Sn4AsBr5 (C2/m) / PET-OMat-S (machine-learned potential) / shear modulus (Hill average): 5.52 GPa / Young's modulus (Hill average): 14.16 GPa / highest zone-centre vibration of the computed cell: 156.5 cm⁻¹ / Poisson's ratio (Hill average): 0.283 / longitudinal speed of sound in a polycrystal: 2.034 km/s / transverse speed of sound in a polycrystal: 1.119 km/s